DFT results

harmonic transition-state theory on rev-vdW-DF2 run on reaction AlH3(N(CH3)3)* → AlH2(N(CH3)3)* + H* on Ir(111) precovered with 3.1 acac per nm², 1.61 nm² cell, acac: acetylacetonate (remark: this method missed its lab check on clean surfaces' barriers; the layer has a lower arrangement that the search missed; the layer rearranges into a higher form than its reference, and a lower one may exist; the search may have missed a lower arrangement of the layer; any barrier to entering the layer is left out; may be too fast, as any rise to the separated fragments isn't counted) finished: log10 of the probability of reaction per impinging gas molecule at 300 °C, provided the layer does not block it = 0.0
harmonic transition-state theory on rev-vdW-DF2 run on reaction N2H4* → 2 NH2* on Ru(10-15) precovered with 0.6 cymene per nm², 1.69 nm² cell, cymene: p-cymene (remark: this method missed its lab check on clean surfaces' barriers; the search may have missed a lower arrangement of the layer; any barrier to entering the layer is left out) finished: log10 of the probability of reaction per impinging gas molecule at 300 °C, provided the layer does not block it = 0.0
harmonic transition-state theory on rev-vdW-DF2 run on surface reaction N2H4(ads) → 2 NH2(ads) on Mo(110) with N(CH3)2 preadsorbed at a coverage of 2.7 nm⁻², slab area 1.12 × 10⁻¹⁴ cm² per cell (remark: this method missed its lab check on clean surfaces' barriers; any barrier to entering the layer is left out) finished: log10 of the probability of reaction per impinging gas molecule at 300 °C, provided the layer does not block it = 0.0
harmonic transition-state theory on RPBE//rev-vdW-DF2 run on reaction Rh(C2H4)2(acac)* → Rh(C2H4)(acac)* + C2H4* on Rh(211) precovered with 11.2 H per nm², 1.78 nm² cell, acac: acetylacetonate (remark: DFT didn't follow the whole path; may be too fast, as any rise to the separated fragments isn't counted) finished: log10 of the probability of reaction per impinging gas molecule at 300 °C, provided the layer does not block it = -14.8